Calculated properties

monoclinic HfO2 (P21/c), vacancy–S defect pair (VO–SO) by hybrid DFT (HSE06) (remark: S_O–v_O(+8) is lower with its parts further apart; S_O–v_O(+8) has rearranged away from the named sites; S_O–v_O(+8) may not be converged; the host may rearrange around S_O–v_O(+8); a level of S_O–v_O may be missing) => metastable trap level Et − Ev (8+/7+) 1.32 eV, metastable trap depth Ec − Et (8+/7+) 4.37 eV